| Formula | Symmetry | System | Theory | Remark | Result |
|---|---|---|---|---|---|
| RhO₂ | - | 2D form, -1% biaxial strain in its plane | PET-OMat-S (machine-learned potential) | without LO-TO splitting | highest zone-center phonon 514 cm⁻¹ |
| HfCo₃Si₄ | Pm, no. 6 | - | MACE-MPA-0 (machine-learned potential) | - | shear modulus (Hill average) 60.98 GPa; Young's modulus (Hill average) 163.7 GPa; Poisson's ratio (Hill average) 0.343; longitudinal speed of sound in a polycrystal 5.714 km/s; transverse speed of sound in a polycrystal 2.796 km/s; elastic Debye temperature 403.5 K |
| GaAlAs₂ | P3m1, no. 156 | +4.5% biaxial strain in the (0001) plane | PET-OMat-S (machine-learned potential) | - | energy relative to the unstrained cell 40.26 meV/atom; mean in-plane stress, positive in tension 5.547 GPa |
| SrCa3Hg2Sn2 | P-4m2 | +3% uniaxial strain along [001], other dimensions held | GGA-PBE | - | uniaxial stress, positive in tension 1.940 GPa |